monoclinic Lu2Br5 (space group P2_1/m, no. 11), uniaxial [010] strain of -1.5% by rVV10 → calculated band-gap energy 0.00 eV
orthorhombic PdAg2Se (space group Cmcm, no. 63), -1.5% biaxial strain parallel to (001) by LDA → calculated band-gap energy 0.00 eV
rhombohedral C3H12AlN (space group R3m, no. 160), +1.2% biaxial strain parallel to (11-20) by r2SCAN+D3(BJ) → calculated band-gap energy 5.85 eV
ScGaAl2O6 (space group P-3m1), +3% uniaxial strain along [0001] by GW (G0W0 from PBE) → calculated band-gap energy 5.41 eV
rhombohedral In2Ga2Al3As7 (space group R3m, no. 160) by HSE06 → calculated band-gap energy 1.01 eV
W3MoO12 (space group Pmmm), +1.6% biaxial strain in the (010) plane, other dimensions held by vdW-DF → calculated band-gap energy 0.23 eV
monoclinic La5Nb2O12 (space group C2/m, no. 12), uniaxial [100] strain of +1.5% by HSE06 → calculated band-gap energy 0.00 eV
trigonal PbHg5S4Se2 (space group P3m1, no. 156) by PBE0 (remark: doubtful) → calculated band-gap energy 1.04 eV